Compound  Space group  Case  Functional  Electronic density of states near the Fermi level (within about 0.4 eV) [states/eV per atom]
ZnAg2Sc  P4mm  -  hybrid DFT (HSE06)  0.439
CuAgSrSi2  I-4m2  zinc substituting for silver, sublattice concentration 1/5  r2SCAN+SOC  0.294